Calculated properties

We ran r²SCAN-D4/SMD//B3LYP-D4 on the aqueous cleavage of the Si-O bond of Si(C(CH3)3)(CH3)2-OSiH3 (a cluster model of a silylated oxide or low-k film) by HF2⁻ (direct reaction in 1 M etchant without forming an adduct, 3 extra explicit solvent waters) (remark: this method missed its lab check) and found that its Gibbs energy of the reactant complex relative to the separated reactants (25 °C) is 24.5 kJ/mol, its Gibbs energy of the transition state relative to the separated reactants (Si-F forms, Si-O breaks and H transfer, 25 °C) is 101.5 kJ/mol and its Gibbs energy of the product complex relative to the separated reactants (25 °C) is 22.9 kJ/mol.
We ran ωB97M-V/C-PCM//B3LYP-D4 on the aqueous cleavage of the Ge-O bond of Ge(OGeH3)2(OH)-OGeH3 (a cluster model of GeO2) by OH⁻ (3 further explicit waters, etchant at 1 mol/L, associative path) (remark: this method missed its lab check) and found that its Gibbs energy of the reactant complex relative to the separated reactants (25 °C) is -11.7 kJ/mol, its Gibbs energy of the first transition state relative to the separated reactants (Ge-O forms and 2 H transfers, 25 °C) is 18.4 kJ/mol, its Gibbs energy of the intermediate relative to the separated reactants (adduct, 25 °C) is -21.2 kJ/mol, its Gibbs energy of the second transition state relative to the separated reactants (Ge-O breaks, 25 °C) is 14.2 kJ/mol and its Gibbs energy of the product complex relative to the separated reactants (25 °C) is -6.4 kJ/mol.
When the aqueous cleavage of the Si-O bond of Si(OH)3-OSO2OH (a cluster model of SiO2 in sulfuric acid) by OH⁻ with N(CH3)4⁺ (1 M pre-complexed etchant, +3 explicit H2O, associative route) is calculated with LC-ωPBE-D3(BJ)/SMD//B3LYP-D4 (remark: this method missed its lab check), the Gibbs energy of the reactant complex relative to the separated reactants (25 °C) is -139.3 kJ/mol, the Gibbs energy of the first transition state relative to the separated reactants (Si-O forms, 25 °C) is -98.7 kJ/mol, the Gibbs energy of the intermediate relative to the separated reactants (adduct, 25 °C) is -111.8 kJ/mol and the Gibbs energy of the product complex relative to the separated reactants (25 °C) is -147.5 kJ/mol.
When acid-promoted hydrolysis of the Hf–N linkage in HfF3-NH2, a molecular model of surface-oxidised hafnium nitride, by H3O⁺ in the aqueous phase (microsolvated by 3 additional H2O, c(etchant) = 1 mol/L, bond hydrolysis) is calculated with DLPNO-CCSD(T)/CBS//B3LYP-D4 plus ωB97M-V/SMD solvation (remark: this method missed its lab check; includes the metal's uptake of water; the metal may hold too few waters), the Gibbs energy of the reactant complex relative to the separated reactants (25 °C) is -167.9 kJ/mol, the Gibbs energy of the transition state relative to the separated reactants (Hf-N breaks and H transfer, 25 °C) is -120.0 kJ/mol and the Gibbs energy of the product complex relative to the separated reactants (25 °C) is -184.3 kJ/mol.
We ran r²SCAN-D4/SMD//B3LYP-D4 on the Si(NH2)3-OSiH3 + H2PO4⁻ reaction in water (Si–O cleavage, silicon oxynitride cluster model) (explicit solvation by 3 further H2O, 1 mol dm⁻³ etchant, by an associative mechanism) (remark: this method missed its lab check) and found that its Gibbs energy of the reactant complex relative to the separated reactants (25 °C) is 4.7 kJ/mol, its Gibbs energy of the first transition state relative to the separated reactants (Si-O forms and H transfer, 25 °C) is 30.2 kJ/mol, its Gibbs energy of the first intermediate relative to the separated reactants (adduct, 25 °C) is -24.3 kJ/mol, its Gibbs energy of the second transition state relative to the separated reactants (H transfer, 25 °C) is -16.4 kJ/mol, its Gibbs energy of the second intermediate relative to the separated reactants (adduct, 25 °C) is -38.7 kJ/mol and its Gibbs energy of the third intermediate relative to the separated reactants (adduct, 25 °C) is -13.3 kJ/mol.
We ran ωB97M-V/C-PCM//B3LYP-D4 on B–N bond cleavage in B(NH2)(OH)–NHB(NH2)2 (cluster model of BN) by aqueous H3PO4 (explicit solvation by 3 further H2O, 1 mol dm⁻³ etchant, by an associative mechanism) (remark: this method missed its lab check) and found that its Gibbs energy of the reactant complex relative to the separated reactants (25 °C) is 12.5 kJ/mol, its Gibbs energy of the first transition state relative to the separated reactants (B-O forms and H transfer, 25 °C) is 28.5 kJ/mol, its Gibbs energy of the first intermediate relative to the separated reactants (adduct, 25 °C) is -15.1 kJ/mol, its Gibbs energy of the second transition state relative to the separated reactants (2 H transfers, 25 °C) is 8.7 kJ/mol, its Gibbs energy of the second intermediate relative to the separated reactants (adduct, 25 °C) is -32.5 kJ/mol and its Gibbs energy of the third transition state relative to the separated reactants (B-N breaks, 25 °C) is 11.0 kJ/mol.
We ran ωB97M-V/SMD//B3LYP-D4 on the oxidation of the Cd–Te bond in the CdTe cluster model Cd(OH)(H2O)2-TeH by H2O2 in aqueous solution (3 extra explicit H2O, [etchant] = 1 M, multistep oxidation pathway) (remark: this method missed its lab check; a structure keeps a stray imaginary mode; includes the metal's uptake of water; the metal may hold too few waters) and found that its Gibbs energy of the reactant complex relative to the separated reactants (25 °C) is 2.9 kJ/mol, its Gibbs energy of the first intermediate relative to the separated reactants (with the bond whole and no new group other than water on the metal after the oxidant has split, 25 °C) is -166.0 kJ/mol, its Gibbs energy of the second transition state relative to the separated reactants (H transfer, 25 °C) is -160.6 kJ/mol, its Gibbs energy of the second intermediate relative to the separated reactants (with the bond whole and no new group other than water on the metal after the oxidant has split, 25 °C) is -161.5 kJ/mol, its Gibbs energy of the third transition state relative to the separated reactants (Cd-O forms, 25 °C) is -154.3 kJ/mol and its Gibbs energy of the third intermediate relative to the separated reactants (with the bond whole and a new group other than water on the metal after the oxidant has split, 25 °C) is -168.7 kJ/mol.
We ran r²SCAN-D4/SMD//B3LYP-D4 on the reaction of the HF2⁻ anion with ScCl2(H2O)–OSc(OH)2(H2O) (model compound for Sc2O3) that cleaves the Sc–O linkage in water (extra explicit waters: 3, etchant: 1 M, path: new group binds to the metal first) (remark: this method missed its lab check; includes the metal's uptake of water; the metal may hold too few waters; forms with a further bridge, which can be much lower, were left out) and found that its Gibbs energy of the reactant complex relative to the separated reactants (25 °C) is -104.5 kJ/mol, its Gibbs energy of the first transition state relative to the separated reactants (Sc-F forms, 25 °C) is -78.2 kJ/mol, its Gibbs energy of the first intermediate relative to the separated reactants (with the bond whole and a new group other than water on the metal, 25 °C) is -139.8 kJ/mol, its Gibbs energy of the second transition state relative to the separated reactants (Sc-F forms, 25 °C) is -110.8 kJ/mol, its Gibbs energy of the second intermediate relative to the separated reactants (with the bond whole and a new group other than water on the metal, 25 °C) is -160.7 kJ/mol and its Gibbs energy of the third transition state relative to the separated reactants (2 H transfers, 25 °C) is -134.1 kJ/mol.
When the aqueous-phase Ge–Ge cleavage reaction of Ge(GeH3)(OH)2-GeH3 (a cluster model for Ge) with HF (explicit solvation by 6 further H2O, 1 mol dm⁻³ etchant, by an associative mechanism) is calculated with LC-ωPBE-D3(BJ)/SMD//B3LYP-D4 (remark: this method missed its lab check), the Gibbs energy of the reactant complex relative to the separated reactants (25 °C) is 20.4 kJ/mol, the Gibbs energy of the first transition state relative to the separated reactants (Ge-F forms, 25 °C) is 64.5 kJ/mol, the Gibbs energy of the first intermediate relative to the separated reactants (adduct, 25 °C) is 55.0 kJ/mol, the Gibbs energy of the second transition state relative to the separated reactants (Ge-Ge breaks, 25 °C) is 147.0 kJ/mol, the Gibbs energy of the second intermediate relative to the separated reactants (with the bond broken and a new group on the center, 25 °C) is 140.7 kJ/mol and the Gibbs energy of the product complex relative to the separated reactants (25 °C) is 8.5 kJ/mol.
We ran PBE0-D3(BJ)/SMD//B3LYP-D4 on the acid hydrolysis of the Si–F bond in Si(SiH3)3–F (a cluster model of halogen-etched silicon) by H3O⁺ in aqueous solution (direct reaction in 1 M etchant without forming an adduct, 6 extra explicit solvent waters) (remark: this method missed its lab check; probably too high, as the hydronium must stay beside the bond) and found that its Gibbs energy of the reactant complex relative to the separated reactants (25 °C) is 37.9 kJ/mol, its Gibbs energy of the transition state relative to the separated reactants (Si-O forms, Si-F breaks and 2 H transfers, 25 °C) is 62.2 kJ/mol and its Gibbs energy of the product complex relative to the separated reactants (25 °C) is 36.6 kJ/mol.
We ran PBE0-D3(BJ)/SMD//B3LYP-D4 on Si–O bond cleavage in Si(OSiH3)2(OH)-OH (SiO2 cluster model) by two HF molecules in aqueous solution (1 M pre-complexed etchant, +3 explicit H2O, associative route) (remark: this method missed its lab check) and found that its Gibbs energy of the reactant complex relative to the separated reactants (25 °C) is 22.6 kJ/mol, its Gibbs energy of the first transition state relative to the separated reactants (Si-F forms and H transfer, 25 °C) is 65.2 kJ/mol, its Gibbs energy of the first intermediate relative to the separated reactants (adduct, 25 °C) is 46.7 kJ/mol, its Gibbs energy of the second intermediate relative to the separated reactants (adduct, 25 °C) is 33.2 kJ/mol, its Gibbs energy of the third transition state relative to the separated reactants (Si-O breaks, 25 °C) is 42.8 kJ/mol and its Gibbs energy of the product complex relative to the separated reactants (25 °C) is 6.4 kJ/mol.
We ran ωB97M-V/SMD//B3LYP-D4 on the aqueous cleavage of the Ge-H bond of GeH(SiH3)2-H (a cluster model of SiGe) by NH2O⁻ (3 further explicit waters, etchant at 1 mol/L, direct path with no adduct) (remark: this method missed its lab check) and found that its Gibbs energy of the reactant complex relative to the separated reactants (25 °C) is 27.5 kJ/mol, its Gibbs energy of the transition state relative to the separated reactants (Ge-O forms, Ge-H breaks and 2 H transfers, 25 °C) is 122.5 kJ/mol and its Gibbs energy of the product complex relative to the separated reactants (25 °C) is 26.0 kJ/mol.
When the aqueous cleavage of the Si-N bond of Si(CH3)3-NHSiH3 (a cluster model of SiCN) by HF with HCl (3 further explicit waters, etchant at 1 mol/L, its parts already together, direct path with no adduct) is calculated with ωB97M-V/SMD//B3LYP-D4 (remark: this method missed its lab check), the Gibbs energy of the reactant complex relative to the separated reactants (25 °C) is -17.2 kJ/mol, the Gibbs energy of the transition state relative to the separated reactants (Si-F forms, Si-N breaks and 2 H transfers, 25 °C) is 17.2 kJ/mol and the Gibbs energy of the product complex relative to the separated reactants (25 °C) is -65.6 kJ/mol.
We ran r²SCAN-D4/SMD//B3LYP-D4 on the aqueous cleavage of the W-O bond of WO2(OH)-OWO2OH (a cluster model of WO3) by HF2⁻ (4 further explicit waters, etchant at 1 mol/L, a path on which the metal first binds the new group) (remark: this method missed its lab check; includes the metal's uptake of water; the metal may hold too few waters; forms with a further bridge, which can be much lower, were left out) and found that its Gibbs energy of the reactant complex relative to the separated reactants (25 °C) is -70.0 kJ/mol, its Gibbs energy of the first transition state relative to the separated reactants (W-F forms and H transfer, 25 °C) is -56.0 kJ/mol, its Gibbs energy of the first intermediate relative to the separated reactants (with the bond whole and a new group other than water on the metal, 25 °C) is -92.1 kJ/mol, its Gibbs energy of the second transition state relative to the separated reactants (W-F forms, 25 °C) is -72.5 kJ/mol, its Gibbs energy of the second intermediate relative to the separated reactants (with the bond whole and a new group other than water on the metal, 25 °C) is -114.0 kJ/mol and its Gibbs energy of the third transition state relative to the separated reactants (H transfer, 25 °C) is -72.1 kJ/mol.
We ran r²SCAN-D4/SMD//B3LYP-D4 on Si–Si bond cleavage in the silicon cluster model Si(SiH3)2F-SiH3 by HF and H3O⁺ in aqueous solution (1 M pre-complexed etchant, +3 explicit H2O, associative route) (remark: this method missed its lab check) and found that its Gibbs energy of the reactant complex relative to the separated reactants (25 °C) is 34.0 kJ/mol, its Gibbs energy of the intermediate relative to the separated reactants (adduct, 25 °C) is 61.4 kJ/mol, its Gibbs energy of the second transition state relative to the separated reactants (Si-Si breaks and 3 H transfers, 25 °C) is 132.2 kJ/mol and its Gibbs energy of the product complex relative to the separated reactants (25 °C) is -60.4 kJ/mol.
When the aqueous cleavage of the Zn-O bond of Zn(OH)(H2O)2-OGa(OH)2(H2O) (a cluster model of an oxide of In, Ga, Zn or Sn, such as IGZO or ITO) by HF with H3O⁺ (via initial addition of the incoming ligand to the metal, 1 M etchant as a preformed complex, 3 added explicit waters) is calculated with ωB97M-V/C-PCM//B3LYP-D4 (remark: this method missed its lab check; includes the metal's uptake of water; the metal may hold too few waters; forms with a further bridge, which can be much lower, were left out), the Gibbs energy of the reactant complex relative to the separated reactants (25 °C) is -100.8 kJ/mol, the Gibbs energy of the first transition state relative to the separated reactants (Zn-F forms, 25 °C) is -70.6 kJ/mol, the Gibbs energy of the intermediate relative to the separated reactants (with the bond whole and a new group other than water on the metal, 25 °C) is -103.7 kJ/mol and the Gibbs energy of the product complex relative to the separated reactants (25 °C) is -94.5 kJ/mol.
When the aqueous cleavage of the Si-O bond of Si(C6H5)(OH)2-OSiH3 (a cluster model of a low-k film or a silane's monolayer) by HF with H3O⁺ (3 further explicit waters, etchant at 1 mol/L, its parts already together, associative path) is calculated with ωB97M-V/SMD//B3LYP-D4 (remark: this method missed its lab check), the Gibbs energy of the reactant complex relative to the separated reactants (25 °C) is 18.5 kJ/mol, the Gibbs energy of the first transition state relative to the separated reactants (Si-F forms and 2 H transfers, 25 °C) is 53.4 kJ/mol, the Gibbs energy of the first intermediate relative to the separated reactants (adduct, 25 °C) is 19.9 kJ/mol, the Gibbs energy of the second transition state relative to the separated reactants (H transfer, 25 °C) is 40.4 kJ/mol, the Gibbs energy of the second intermediate relative to the separated reactants (adduct, 25 °C) is 34.7 kJ/mol and the Gibbs energy of the third transition state relative to the separated reactants (H transfer, 25 °C) is 38.3 kJ/mol.
We ran ωB97M-V/SMD//B3LYP-D4 on the aqueous cleavage of the Ge-O bond of Ge(OH)3-OGe(OH)3 (a cluster model of GeO2) by water (6 further explicit waters, in pure water, associative path) (remark: this method missed its lab check) and found that its Gibbs energy of the reactant complex relative to the separated reactants (25 °C) is 0.9 kJ/mol, its Gibbs energy of the first transition state relative to the separated reactants (Ge-O forms, 25 °C) is 16.1 kJ/mol, its Gibbs energy of the first intermediate relative to the separated reactants (adduct, 25 °C) is 14.7 kJ/mol, its Gibbs energy of the second intermediate relative to the separated reactants (adduct, 25 °C) is 40.4 kJ/mol, its Gibbs energy of the third intermediate relative to the separated reactants (adduct, 25 °C) is 24.3 kJ/mol and its Gibbs energy of the fourth transition state relative to the separated reactants (Ge-O breaks, 25 °C) is 26.2 kJ/mol.
When the wet-etch step in which HF and H3O⁺ in water jointly break the Al-N bond of the AlN cluster model AlCl2(H2O)-NHAl(OH)2(H2O) (via initial addition of the incoming ligand to the metal, 1 M etchant as a preformed complex, 3 added explicit waters) is calculated with ωB97M-V/C-PCM//B3LYP-D4 (remark: this method missed its lab check; includes the metal's uptake of water; the metal may hold too few waters; forms with a further bridge, which can be much lower, were left out), the Gibbs energy of the reactant complex relative to the separated reactants (25 °C) is -62.0 kJ/mol, the Gibbs energy of the first transition state relative to the separated reactants (Al-F forms, 25 °C) is -57.0 kJ/mol, the Gibbs energy of the intermediate relative to the separated reactants (with the bond whole and a new group other than water on the metal, 25 °C) is -107.5 kJ/mol, the Gibbs energy of the second transition state relative to the separated reactants (Al-N breaks, 25 °C) is -50.4 kJ/mol and the Gibbs energy of the product complex relative to the separated reactants (25 °C) is -153.0 kJ/mol.
When the aqueous cleavage of the Si-Si bond of SiH2(NH2)-SiH3 (a cluster model of silicon-rich nitride) by OH⁻ (3 further explicit waters, etchant at 1 mol/L, associative path) is calculated with LC-ωPBE-D3(BJ)/SMD//B3LYP-D4 (remark: this method missed its lab check), the Gibbs energy of the reactant complex relative to the separated reactants (25 °C) is 29.5 kJ/mol, the Gibbs energy of the first transition state relative to the separated reactants (Si-O forms and H transfer, 25 °C) is 40.4 kJ/mol, the Gibbs energy of the first intermediate relative to the separated reactants (adduct, 25 °C) is 22.1 kJ/mol, the Gibbs energy of the second transition state relative to the separated reactants (Si-Si breaks, 25 °C) is 46.3 kJ/mol, the Gibbs energy of the second intermediate relative to the separated reactants (with the bond broken and a new group on the center, 25 °C) is 18.1 kJ/mol and the Gibbs energy of the third transition state relative to the separated reactants (H transfer, 25 °C) is 20.2 kJ/mol.
When the aqueous cleavage of the Si-N bond of Si(OPO(OH)2)(OH)2-NHSiH3 (a cluster model of nitride in phosphoric acid) by HF2⁻ with NH4⁺ (1 M pre-complexed etchant, +3 explicit H2O, associative route) is calculated with PBE0-D3(BJ)/SMD//B3LYP-D4 (remark: this method missed its lab check), the Gibbs energy of the reactant complex relative to the separated reactants (25 °C) is -11.5 kJ/mol, the Gibbs energy of the first transition state relative to the separated reactants (Si-F forms and H transfer, 25 °C) is 10.4 kJ/mol, the Gibbs energy of the intermediate relative to the separated reactants (adduct, 25 °C) is -43.5 kJ/mol, the Gibbs energy of the second transition state relative to the separated reactants (Si-N breaks, 25 °C) is -28.8 kJ/mol and the Gibbs energy of the product complex relative to the separated reactants (25 °C) is -83.9 kJ/mol.
We ran ωB97M-V/SMD//B3LYP-D4 on the oxidative attack of aqueous HO2⁻ on the Si–Ge bond of the SiH2(GeH3)–GeH3 cluster model of SiGe (6 extra explicit H2O, [etchant] = 1 M, multistep oxidation pathway) (remark: this method missed its lab check) and found that its Gibbs energy of the reactant complex relative to the separated reactants (25 °C) is 20.7 kJ/mol, its Gibbs energy of the first transition state relative to the separated reactants (Si-O forms, 25 °C) is 39.0 kJ/mol, its Gibbs energy of the intermediate relative to the separated reactants (adduct, 25 °C) is 22.3 kJ/mol, its Gibbs energy of the second transition state relative to the separated reactants (Ge-O forms, Si-Ge breaks, O-O breaks and H transfer, 25 °C) is 56.7 kJ/mol and its Gibbs energy of the product complex relative to the separated reactants (25 °C) is -412.6 kJ/mol.
We ran r²SCAN-D4/SMD//B3LYP-D4 on the aqueous cleavage of the B-O bond of BF2-OSi(OH)3 (a cluster model of borosilicate glass) by H3PO4 with H3O⁺ (3 further explicit waters, etchant at 1 mol/L, its parts already together, associative path) (remark: this method missed its lab check) and found that its Gibbs energy of the reactant complex relative to the separated reactants (25 °C) is 14.2 kJ/mol, its Gibbs energy of the first transition state relative to the separated reactants (B-O forms and H transfer, 25 °C) is 23.7 kJ/mol, its Gibbs energy of the first intermediate relative to the separated reactants (adduct, 25 °C) is -18.8 kJ/mol, its Gibbs energy of the second transition state relative to the separated reactants (H transfer, 25 °C) is -0.5 kJ/mol, its Gibbs energy of the second intermediate relative to the separated reactants (adduct, 25 °C) is -5.4 kJ/mol and its Gibbs energy of the third transition state relative to the separated reactants (B-O breaks, 25 °C) is 32.4 kJ/mol.
We ran ωB97M-V/SMD//B3LYP-D4 on the Ge-Ge bond scission of the Ge model cluster GeH(OH)2-GeH3 by HF in the presence of H3O⁺ in water (1 M pre-complexed etchant, +3 explicit H2O, associative route) (remark: this method missed its lab check) and found that its Gibbs energy of the reactant complex relative to the separated reactants (25 °C) is 8.3 kJ/mol, its Gibbs energy of the first intermediate relative to the separated reactants (adduct, 25 °C) is 69.0 kJ/mol, its Gibbs energy of the second transition state relative to the separated reactants (Ge-Ge breaks, 25 °C) is 155.0 kJ/mol, its Gibbs energy of the second intermediate relative to the separated reactants (with the bond broken and a new group on the center, 25 °C) is 149.0 kJ/mol, its Gibbs energy of the third transition state relative to the separated reactants (2 H transfers, 25 °C) is 149.3 kJ/mol and its Gibbs energy of the product complex relative to the separated reactants (25 °C) is -0.4 kJ/mol.